{"formula": "amorphous Ga0.13In0.09As0.19Se0.59", "xc": "r2SCAN", "remark": "a learned potential made the glass", "ε_s": 12.6}
{"formula": "amorphous Al65B35 oxynitride with 42% N", "xc": "r2SCAN with HSE06's shift", "remark": "a learned potential made the glass", "calculated Tauc gap [eV]": 5.05, "n at 633 nm": 1.797}
{"formula": "amorphous Si0.5La0.34Ti0.16O1.83", "xc": "r2SCAN", "remark": "a learned potential made the glass", "ε_s": 13.4}
{"formula": "amorphous SiOxNy (O:N = 93:7)", "xc": "r2SCAN", "remark": "a learned potential made the glass", "ε_s": 4.02}